DFT results

Formula, Space group, Theory, Remark, Calculated VBM–CBM gap [eV]
Al₂ZrO₅, #63, HSE06 hybrid DFT, -, 6.54
GdAu₆Si₂, #123, SCAN+rVV10, doubtful: it relaxed to a cell whose proportions differ from the given one's by over 8%, 0.00